Simulation summary

At the PBEsol level, rhombohedral Zr₃NO (0001) (space group R3̄) (10.4 Å thick) shows a density of states within about 0.2 eV of the Fermi level of 0.639 states/eV per atom. At the r2SCAN+SOC level, trigonal Ir₂Pt (0001) (space group P3̄m1) (13.4 Å thick) shows a density of states within about 0.2 eV of the Fermi level of 1.325 states/eV per atom. According to r²SCAN, cubic Ca₂Rh (space group Fm3̄m) has a lattice constant a of 6.879 Å. According to r²SCAN, a neutral Cr vacancy in YCr4Cu3O12 (space group Im-3) (40-atom cell) (remark: doubtful) has a density of states within about 0.4 eV of the Fermi level of 0.304 states/eV per atom, a spin polarisation near the Fermi level of 38.88 %, a net spin moment of the cell of 6.12 μB and a largest spin moment on one atom of 2.138 μB.